When a BaTiO$_3$-based perovskite alloy with 2 La on the Ba sublattice and 2 Ga on the Ti sublattice per 8 formula units (single SQS, relaxed to zero stress) is calculated with DFT (LDA) (remark: not checked against measurements), the total energy relative to the perovskite end members (0.75 BaTiO$_3$ + 0.25 LaGaO$_3$) is 16.0 meV per formula unit.